Computed values

Q: What does r2SCAN+rVV10 give for As1 Pd5 Zr1 (#123)?
A: The density of states within about 0.2 eV of the Fermi level is 0.352 states/eV per atom.

Task: estimate the DFT (r2SCAN) result for Cu2 In1 Ta1 (#225).
Answer: density of states within about 0.2 eV of the Fermi level 0.435 states/eV per atom and mean Fermi velocity 4.064 10⁵ m/s